DFT results

According to r2SCAN+rVV10, a 2-atom Mo cluster on TiN(111), with a full layer of O in the places of the next N, and H on one O in three (unreacted with the surface) (remark: this method missed its lab check; an idealized termination) has an energy of the heaped or upright form less the flat-lying form of 0.50 eV.
According to rev-vdW-DF2, a 2-atom Mn cluster on monolayer MoS2 (unreacted with the surface) (remark: the same calculation in r2SCAN+rVV10 missed its lab check; rests on an intact structure that is metastable against reacting with the surface) has an energy of the heaped or upright form less the flat-lying form of 0.40 eV.